Calculated properties

With SG4, we obtain for TiHfIn (P4/nmm) (using the ScHfIn cell parameters) a density of states within about 0.2 eV of the Fermi level of 1.081 states/eV per atom. With r2SCAN meta-GGA, we obtain for Ag2GeS3 (P1) (remark: doubtful: it includes the strain energy of another functional's geometry) a formation energy of -0.15 eV per atom. In experiments on Ag2GeS3 (Cmc21), the formation enthalpy is -198 kJ/mol (298 K, EMF).